r²SCAN run on orthorhombic AlAu [#63] finished: unit-cell edge length a = 3.202 Å, lattice parameter b = 10.36 Å, lattice constant c = 4.071 Å
r²SCAN+D3(BJ) run on Mo2Se3Te [P-6m2], Cl substituting for Te, 1 in 6 finished: unit-cell edge length a = 3.337 Å, lattice constant c = 26.52 Å, average distance from the dopant site to its 3 nearest neighbors = 2.470 Å, ΔV/V (per-atom volumes) = -1.374 %